Simulation summary

clean Mo(110), Mo(CO)6 adsorbed, simulation cell cross-section 1.12 nm² by RPBE//r2SCAN+rVV10 (remark: not checked against measurements; the adsorbed molecule has a nearly broken bond) → adsorption energy of the intact molecule, negative when bound -2.22 eV
a-Si3N4 with 4.3 NH2/nm² and 4.3 NH/nm², (cyclopentadienyl)tris(dimethylamido)hafnium adsorbed on a full inhibitor layer of 2,2,6,6-tetramethyl-3,5-heptanedione (enol) (bound by Hthd + NH2* → C11H19O2* + NH3; 1.7 per nm²), less one molecule per cell,, simulation cell cross-section 1.16 nm² by rev-vdW-DF2//r2SCAN+rVV10 (remark: not checked against measurements; one patch of a glass that a learned potential made; the reference layer relaxed to a lower form; the slab has a lower form) → adsorption energy of the intact molecule, negative when bound -0.82 eV
amorphous Al2O3 surface bearing 7.2 OH groups per nm², bis(ethylbenzene)molybdenum adsorbed on a full inhibitor layer of acetic acid (bound by AcOH + OH* → C2H3O2* + H2O; 5.4 per nm²), less one molecule per cell,, simulation cell cross-section 1.11 nm² by optB88-vdW//r2SCAN+rVV10 (remark: not checked against measurements; one patch of a glass that a learned potential made; the reference layer relaxed to a lower form; the slab has a lower form) → adsorption energy of the intact molecule, negative when bound -0.95 eV
amorphous SiO2 with 4.1 OH per nm², Mo(CO)6 adsorbed on a full inhibitor layer of CF3COOH (bound by CF3COOH + OH* → C2O2F3* + H2O; 3.4 per nm²), less one molecule per cell,, 1.45 nm² cell by r2SCAN+rVV10 (remark: not checked against measurements; one patch of a glass that a learned potential made; the slab has a lower form) → adsorption energy of the intact molecule, negative when bound -0.68 eV
hydroxylated monoclinic ZrO2 (-111) surface with a bridging OH density of 4.5 nm⁻², HfCl4 adsorbed on a full inhibitor layer of butanethiol (bound by BuSH + OH* → C4H9S* + H2O; 3.0 per nm²), less one molecule per cell,, simulation cell cross-section 1.33 nm² by ωB97M-V//r2SCAN+rVV10 (remark: not checked against measurements) → adsorption energy of the intact molecule, negative when bound -3.01 eV
bare TiN(100) slab, MoCl5 adsorbed, simulation cell cross-section 1.16 nm² by RPBE//r2SCAN+rVV10 (remark: not checked against measurements) → adsorption energy of the intact molecule, negative when bound -3.85 eV
clean W(110), bis(cyclopentadienyl)dihydridomolybdenum adsorbed on a full inhibitor layer of aniline (bound by aniline → C6H6N* + ½ H2; 2.0 per nm²), less one molecule per cell,, simulation cell cross-section 1.48 nm² by optB88-vdW//r2SCAN+rVV10 (remark: not checked against measurements) → adsorption energy of the intact molecule, negative when bound -3.91 eV
amorphous HfO2 surface bearing 6.7 OH groups per nm², trichloro(cyclopentadienyl)hafnium adsorbed, simulation cell cross-section 1.19 nm² by rev-vdW-DF2//r2SCAN+rVV10 (remark: not checked against measurements; one patch of a glass that a learned potential made) → adsorption energy of the intact molecule, negative when bound -1.95 eV
clean Ru(0001), tetrakis(dimethylamido)hafnium adsorbed on a full inhibitor layer of bis(dimethylamino)dimethylsilane (bound by SiMe2(NMe2)2 → SiC6H17N2* + ½ H2; 1.9 per nm²), less one molecule per cell,, simulation cell cross-section 1.57 nm² by rev-vdW-DF2//r2SCAN+rVV10 (remark: not checked against measurements) → adsorption energy of the intact molecule, negative when bound -1.01 eV
clean Cu(111), HfCl4 adsorbed on a full inhibitor layer of methanesulfonic acid (bound by MeSO3H → CH3SO3* + ½ H2; 5.4 per nm²), less one molecule per cell,, simulation cell cross-section 1.48 nm² by rev-vdW-DF2//r2SCAN+rVV10 (remark: not checked against measurements; the inhibitors move aside, over an unknown barrier; the reference layer relaxed to a lower form) → adsorption energy of the intact molecule, negative when bound -1.85 eV
clean Pt(111), MoCl5 adsorbed on a full inhibitor layer of acetic acid (bound by AcOH → C2H3O2* + ½ H2; 7.2 per nm²), less one molecule per cell,, simulation cell cross-section 1.67 nm² by r2SCAN+rVV10 (remark: not checked against measurements; the adsorbed precursor is ionized, so this holds only at about one per cell) → adsorption energy of the intact molecule, negative when bound -1.64 eV